Computed values

When oxygen interstitial solute in the (112)[1-10] symmetric tilt grain boundary of MoSi2 with the C11b structure (lowest-energy site, one solute atom per 0.82 nm²) is calculated with DFT-r2SCAN, the d_min(O-Si) at the O solute is 1.67 Å, the d_min(O-Mo) at the O solute is 2.11 Å, the Q_Bader(O solute) is -1.73 e and the Voronoi volume of the O solute is 11.5 Å^3.